Simulation summary

Formula & Symmetry & System & Theory & Remark & Result \\
\hline
clean Cu(111) & - & RuO4 adsorbed on a full inhibitor layer of butanethiol (bound by BuSH → C4H9S* + ½ H2; 6.1 per nm²), supercell area of 1.48 nm² & r2SCAN+rVV10 & the adsorbed precursor is ionized, so this holds only at about one per cell & closest O···H contact, O of the molecule to H of an inhibitor 2.42 Å; z(Ru, precursor) − z(top heavy atom, undisturbed layer) 3.0 Å; net Bader charge on the adsorbed molecule -0.46 e \\
(0001)-oriented wurtzite GaN between short-circuited hafnium-terminated HfN(111) electrodes & - & t = 8 cation layers, B1 HfN strain-matched to the film, single-domain state & PBEsol on r2SCAN+rVV10 geometries & the same calculation in HSE06 missed its lab check; an interface reacted; a band edge is near the Fermi level in r2SCAN+rVV10, so carriers may spill into the film; in GaN, electron barriers came out too high and hole barriers too low & electron Schottky barrier height with polarization pointing away from the interface 0.99 eV; n-type Schottky barrier with polarisation pointing towards the interface -0.12 eV; hole injection barrier at the electrode from which the polarization points away 0.94 eV; Schottky barrier for holes Φ$_{Bp}$ (P toward the contact) 2.06 eV \\
amorphous HfO2 with 6.7 OH per nm² & - & MoO2Br2 adsorbed, 1.19 nm² cell, gas at 10 Pa & transition-state theory on optB88-vdW//r2SCAN+rVV10 & not checked against measurements; one patch of a glass that a learned potential made & lg θ$_{eq}$ for molecular adsorption at 250 °C, with no reactions considered 0.0 \\
monoclinic ZrO2 & P21/c & Os on Zr's site, net spin 0 μB at charge -2 and 1 μB at charge -3, in a metastable form at charge -2 & HSE06 hybrid DFT & a lower electronic state was found; one charge is never the lowest (negative U); the host also self-traps holes; such energies were too low in their lab check & vertical emission energy for radiative hole capture at charge state -3 2.75 eV; vertical photoionisation energy for hole release from charge state -2 4.58 eV \\
substrate-free film of 10 cation planes cut parallel to (110) from a halite-type GaN crystal (Fm-3m) & - & no adsorbates & r2SCAN+rVV10 & not checked against measurements; it may have no barrier to the lower form; only metastable & cation interlayer distance d_1,2, counted from the surface and averaged over the two sides of the slab 1.294 Å; cation interlayer distance d_2,3, counted from the surface and averaged over the two sides of the slab 1.640 Å; cation interlayer distance d_3,4, counted from the surface and averaged over the two sides of the slab 1.423 Å; cation interlayer distance d_4,5, counted from the surface and averaged over the two sides of the slab 1.535 Å; cation interlayer distance d_5,6, counted from the surface and averaged over the two sides of the slab 1.455 Å \\
4H-SiC & - & Cl-for-C substitution (ClC), 4H polytype, charge +2, spin 1/2, on the hexagonal site of C, about Cs symmetry, nucleus: Cl with 4 Si at 2.26 to 2.50 Å, part of the defect, 2.5 Å from the atom with the most spin & HSE06 hybrid DFT & the isotropic part lacks core polarization; in a test radical the isotropic part was over 25% off the all-electron value & ³⁵Cl A-tensor eigenvalue with the smallest absolute value 64.8 MHz; ³⁵Cl A-tensor eigenvalue with the middle absolute value 65.4 MHz; ³⁵Cl HFC tensor principal component (largest in magnitude) 70.4 MHz \\
MoN & Pnma & Al on N's site, rich limits set by the pure elements or spontaneous vacancies, ignoring other compounds & r2SCAN meta-GGA & not checked against measurements; the perfect host can distort, which makes this less sure & solution energy of Al under Mo-rich conditions, relative to bulk Al 5.43 eV; solution energy of Al under N-rich conditions, relative to bulk Al 6.45 eV \\
non-crystalline In–Ga–Zn oxide with [In]:[Ga]:[Zn] = 2:1:1 & - & O atom (neighbours In at 2.08 Å (which has 5 O), In at 2.13 Å (6 O), In at 2.16 Å (5 O); 2.86 Å from the defect) at an O vacancy (charge 0; the missing O was bonded to 2 In and 2 Zn; nearest metals Zn at 1.6 Å, Zn at 1.9 Å, In at 2.1 Å, In at 2.5 Å and Ga at 3.4 Å) & LAK on r2SCAN geometries & such values missed their lab check; a learned potential made the glass & ¹⁷O quadrupole coupling constant (C_Q) 4.03 MHz; asymmetry η$_{Q}$ of the quadrupole coupling tensor 0.69 \\
neutral complex [Mn(C$_{4}$H$_{4}$O$_{6}$)(H$_{2}$O)$_{3}$] in water & - & octahedral, sextet, ligand bound by 1 alcohol OH and 2 carboxyl O, protonated at alcohol O and coordinated alcohol O; ligand, in any protonation state: L-tartrate & ωB97M-V/SMD//B3LYP-D4 with no outer waters & - & smallest Mn–O_carboxyl WBI 0.18; highest Wiberg bond index for coordination of the ligand's carboxyl oxygen to manganese 0.19; Wiberg bond order from Mn to the ligand's alcohol OH 0.12; min. Mn–O(aqua) Wiberg bond order (WBO) 0.14; maximum Mn–OH₂ Wiberg bond index 0.15 \\
Ga-As bond breaking by H$_{3}$PO$_{4}$(aq) in GaAs modeled as a GaCl$_{2}$(H$_{2}$O)-AsH$_{2}$ cluster & - & explicit solvation by 3 extra H2O, etchant conc. 1 M, alternate mechanism to the lowest found, via initial addition of the new ligand to the metal & PBE0-D3(BJ)/SMD//B3LYP-D4 & this method missed its lab check; the metal has fewer neighbors than in many solids, so may react far more easily than its film; the metal may hold too few waters; ωB97M-V's barriers on metals are below measured ones & ΔG‡ at 25 °C (maximum rise in G from the reactants or any prior minimum) 50.4 kJ/mol \\
beta-Si$_{3}$N$_{4}$ & - & O in an interstitial position (O$_{i}$), charge -1, spin 1/2, about Cs symmetry, nucleus: Si with 4 N at 1.72 to 1.74 Å, 2.82 Å from the atom with the most spin, mean of 2 alike & DD-PBE0 on HSE06 geometries & this charge is never the stable one & N↑ − N↓ in the atom's Voronoi cell -0.001 electrons \\
non-crystalline In-Zn oxide of metal composition In:Zn = 1:3 & - & O atom (neighbours Zn at 1.96 Å (which has 4 O), Zn at 1.99 Å (5 O), Zn at 2.00 Å (4 O), In at 2.34 Å (6 O); 3.44 Å from the defect) at an O vacancy (charge +1; the missing O was bonded to 2 In and 2 Zn; nearest metals Zn at 1.8 Å, Zn at 2.3 Å, In at 2.4 Å, In at 2.6 Å and Zn at 2.8 Å) & HSE06 on r2SCAN geometries & not checked against measurements; a learned potential made the glass; it may ionize in a larger cell; this form is never the stable one in HSE06 & Fermi contact coupling A$_{iso}$ of ¹⁷O -48.0 MHz; smallest-magnitude principal value of the ¹⁷O hyperfine tensor -39.7 MHz; ¹⁷O hyperfine tensor eigenvalue of second-largest magnitude -39.9 MHz; largest-magnitude principal component of the oxygen-17 hyperfine interaction -64.3 MHz \\